Simulation summary

Formula & System & Theory & Remark & Gibbs energy rise at 25 °C (between the two points that set ωB97M-V's barrier) [kJ/mol] \\
\hline
edge-site SiF$_2$-Si bond of a Si10 cluster model of H-terminated Si(100), oxidized in water by a CH3CO3H + HF mixture & 3 extra explicit H2O, preassociated etchant at 1 mol/L, multistep oxidation & B3LYP-D4/C-PCM & this method missed its lab check & 47.3 \\
cluster-model (Si10, H-capped, (100)-like) edge SiHF-Si bond under oxidation by H$_2$O$_2$ with F⁻ in aqueous solution & 3 extra explicit H2O, preassociated etchant at 1 mol/L, multistep oxidation & B3LYP-D4/C-PCM & this method missed its lab check; B3LYP-D4 and ωB97M-V disagree, so the saddle may be misplaced & 39.5 \\
acetic acid-assisted hydrolysis of the Si-N bond of SiF$_3$-N(SiH$_3$)$_2$ (a cluster model of silicon nitride) in aqueous solution & 3 additional explicit water molecules, 1 M etchant, associative mechanism & B3LYP-D4/C-PCM & this method missed its lab check; ωB97M-V's Si-N barriers are far below those from measured etch rates & 40.1 \\
oxidation of the Si–H bond of SiF$_3$-H in aqueous H$_2$O$_2$/NH$_3$ solution & 3 extra explicit H2O, preassociated etchant at 1 mol/L, multistep oxidation & B3LYP-D4/C-PCM & this method missed its lab check & 74.0 \\
aqueous oxidation of the Si-H bond of Si(SiH3)(CH3)(OH)-H (a cluster model of silicon with carbon) by peracetic acid & stepwise oxidation mechanism, 3 additional explicit waters, etchant concentration 1 mol/L & B3LYP-D4/C-PCM & this method missed its lab check & 91.3 \\
reaction of HF with Sc(OH)F(H$_2$O)–OSc(OH)$_2$(H$_2$O) (model compound for Sc$_2$O$_3$) that cleaves the Sc–O linkage in aqueous solution & pathway with the entering group first bound to the metal, at 1 M etchant with 3 more explicit waters & B3LYP-D4/C-PCM & this method missed its lab check; the metal has fewer neighbors than in many solids, so may react far more easily than its film; the metal may hold too few waters; ωB97M-V's barriers on metals are below measured ones; forms with a further bridge, which can be much lower, were left out & 43.7 \\
aqueous-phase oxidation of the germanium–silicon bond in Ge(OH)$_3$-SiH$_3$ (a model cluster for SiGe) using H$_2$O$_2$ as the oxidant along with HF & 3 extra explicit H2O, preassociated etchant at 1 mol/L, multistep oxidation & B3LYP-D4/C-PCM & this method missed its lab check; ωB97M-V's barriers for Ge and SiGe are far above those from measured etch rates & 71.3 \\
reaction of H$_2$SO$_5$ with SiF$_2$-Si in aqueous solution (Si-Si bond oxidation, (100)-like edge of a Si10 cage cluster capped with H) & 3 extra explicit H2O, preassociated etchant at 1 mol/L, multistep oxidation & B3LYP-D4/C-PCM & this method missed its lab check & 74.3 \\
reaction of H$_2$SO$_4$ with Ga(OH)$_2$(H$_2$O)–OGa(OH)$_2$(H$_2$O) (model compound for Ga$_2$O$_3$) that cleaves the Ga–O linkage in aqueous solution & 3 additional explicit water molecules, 1 M preassociated etchant, incoming ligand binds to the metal first & B3LYP-D4/C-PCM & this method missed its lab check; the metal has fewer neighbors than in many solids, so may react far more easily than its film; the metal may hold too few waters; ωB97M-V's barriers on metals are below measured ones; forms with a further bridge, which can be much lower, were left out & 49.7 \\
aqueous cleavage of the Zn-O bond of Zn(OH)(H2O)2-OZn(OH)(H2O)2 (a cluster model of an oxide of In, Ga, Zn or Sn, such as IGZO or ITO) by NH2OH (by its O) & pathway with the entering group first bound to the metal, at 1 M etchant with 3 more explicit waters & B3LYP-D4/C-PCM & this method missed its lab check; the metal has fewer neighbors than in many solids, so may react far more easily than its film; the metal may hold too few waters; ωB97M-V's barriers on metals are below measured ones; forms with a further bridge, which can be much lower, were left out & 23.1 \\
the aqueous oxidation of the Si-Si bond of SiHF-Si on an edge of a ten-atom cage cut from silicon and capped with H, as on a (100) face (a cluster model of silicon) by H2SO5 & 3 further explicit waters, etchant at 1 mol/L, its parts already together, multistep oxidation & B3LYP-D4/C-PCM & this method missed its lab check & 91.6 \\
the aqueous cleavage of the Al-Sb bond of Al(OH)2(H2O)-SbH2 (a cluster model of AlSb) by acid hydrolysis with H3O⁺ & 3 further explicit waters, etchant at 1 mol/L, hydrolysis & B3LYP-D4/C-PCM & this method missed its lab check; the metal has fewer neighbors than in many solids, so may react far more easily than its film; the metal may hold too few waters; ωB97M-V's barriers on metals are below measured ones & 53.4 \\